{"compound": "isolated Au adatom on Ta(110) under 1.5% biaxial compressive strain", "method": "r²SCAN+rVV10", "shortest adatom–Ta bond length at the global-minimum site [angstrom]": 2.67, "vertical distance above the outermost atom of the clean surface, at the minimum-energy site [angstrom]": 2.04, "Bader charge at the lowest-energy site [e]": -0.72, "abs(μ_spin) on the adatom (Hirshfeld, lowest site) [μB]": 0.00}